First-principles data

Q: What does r²SCAN+rVV10//rev-vdW-DF2 give for the cyclo[CCCHCHCHCH](a) → cyclo[CCCCHCHCH](a) + H(a) step on a RuAl(100) slab with Al termination (remark: not checked against measurements)?
A: The reaction energy with each species adsorbed separately is 0.70 eV.

Task: estimate the a collision-limit estimate on ωB97M-V//PBE0-D3(BJ) result for the gas-phase reaction Ti(MeCp)(OtBu)3 → Ti(MeCp)(OtBu)2 + OtBu (remark: not checked against measurements).
Answer: upper-bound log10 k(p→∞) at 200 °C, with k in s⁻¹ -17.3, upper-bound log10 k(p→∞) at 300 °C, with k in s⁻¹ -10.5 and upper-bound log10 k(p→∞) at 400 °C, with k in s⁻¹ -5.8

Task: estimate the PBE0-D3(BJ)//ωB97X-D3(BJ) result for gaseous IrOF⁻ (doublet, anion of: fluorooxoiridium).
Answer: change in electronic energy from doublet to quartet 0.34 eV

Task: estimate the ωB97X-D3(BJ) result for the reactant adduct in the vapor-phase ligand-exchange step WOF4 + Zn(C2H5)2 → WO(C2H5)F3 + Zn(C2H5)F (spin multiplicity 1).
Answer: distance between the Zn and F atoms that become bonded in the reaction 2.44 Å and Zn–F Mayer BO (bond made in the reaction) 0.07

Q: What does HSE06 at r²SCAN's lattice give for antimony at a substitutional site next to nitrogen at an interstitial site in diamond cubic Si (charge +1, Cs symmetry, local vibrational mode: the 2nd highest of 2)?
A: The harmonic vibrational frequency (64-site supercell, single k-point) is 800 1/cm.

Q: What does r2SCAN give for diffusion of carbon-site oxygen via carbon vacancies in 4H-SiC (path: the lowest for long-range travel within one plane, charge +2) (remark: a rival form or path lies close; not checked against measurements)?
A: The migration volume (positive if pressure raises the barrier) is 2.2 Å³, the ∂Em/∂ε_biax in the (001) plane, tensile strain positive is 238 meV/%, the (∂Em/∂ε)_min over orientations, uniaxial stress along [100], tension positive is 1 meV/% and the maximum strain derivative of the migration barrier over orientations, uniaxial stress along [100] (tensile strain positive) is 234 meV/%.

Task: estimate the rev-vdW-DF2 result for O3 on Cl/Rh(111) at an Cl precoverage of 6.0 atoms/nm² (surface cell area 1.01 nm²) (remark: an adsorbed state may be short-lived; it may split as it lands).
Answer: minimum adsorbate–surface O–Rh distance 1.96 Å and d_max(O-O) within the adsorbate 1.43 Å

Q: What does HSE06-D3//r²SCAN+rVV10 give for CH3F adsorbed on amorphous HfO2 with 6.7 OH per nm² (coverage 0.84 per nm², intact) (remark: not checked against measurements; one small patch, and a learned potential made the glass)?
A: The electronic adsorption energy ΔE_ads, exothermic negative is -0.55 eV.